LDA run on BaMg2P2 (P-3m1) finished: energy of formation = -0.98 eV per atom
r2SCAN run on RbYS2 (R-3m) (remark: doubtful: it includes the strain energy of another functional's geometry) finished: energy of formation = -2.19 eV per atom
PBEsol run on TiAgCuW (P4mm) finished: energy of formation = 0.12 eV per atom
PBE run on AlWCO (P3m1) finished: energy of formation = -0.68 eV per atom
PBEsol run on rock-salt scandium monoselenide finished: energy of formation = -1.67 eV per atom
TPSS run on pyrite-type iron ditelluride (remark: doubtful: it includes the strain energy of another functional's geometry) finished: energy of formation = -0.13 eV per atom [expt.: FeTe2 (Pnnm): formation enthalpy = -0.249 eV/atom (298 K)]
PET-OMAD-S (machine-learned potential) run on TaVAl6 (Cmmm) finished: energy of formation = -0.28 eV per atom
PBE run on zinc-blende cadmium telluride (F-43m) finished: energy of formation = -0.45 eV per atom [expt.: formation enthalpy = -24.33 kcal/mol (ZnS type, 298 K)]